First-principles data

DFT-HSE06 gives Zr_{Y} (next to 12 Si) in Y₂PtSi₃ in P6/mmm (on 1 of 8 sublattice sites) (remark: doubtful) a substitutional energy of 0.87 eV.

DFT-r2SCAN gives Si_{Sb} (site 1 of 2) in Ga₇As₅Sb₂ in Cm (on 1 of 6 sublattice sites) a substitutional energy of 0.53 eV.

TM gives ScCuGa in Pnma a D(E) averaged from about 0.4 eV below to about 0.4 eV above EF of 0.571 states/eV per atom.

optPBE-vdW predicts that neutral V_{O} (3-fold site) in manganese(II) tungstate (MnWO₄) in Cmcm (supercell of 36 atoms) (remark: not the ground state) has a net spin magnetisation per cell of 30 μB and a maximum spin magnetic moment on a single atom of 4.469 μB.